| compound | symmetry | theory | result |
|---|---|---|---|
| LiPa₅S₈ | No. 5 | r2SCAN | Li–S nearest-neighbor distance 2.65 Å; Pa–S nearest-neighbor distance 2.74 Å |
| Ho₂Re₃Si₅ | No. 128 | r2SCAN | Re–Si nearest-neighbor distance 2.46 Å; Ho–Si nearest-neighbor distance 2.83 Å |